| crystal | case | theory | remark | E$_{TS}$ − E$_{IS}$, with the adsorbed state as initial state (IS) [eV] | E$_{TS}$ − E(separated reactants) [eV] |
|---|---|---|---|---|---|
| bare Si(100), with buckled dimers (p(2×2)) | reaction GeH4 → GeH3* + H*, 1.18 nm² cell | r2SCAN+rVV10 | this method missed its lab check on barriers; a lower path may exist | 0.35 | -0.13 |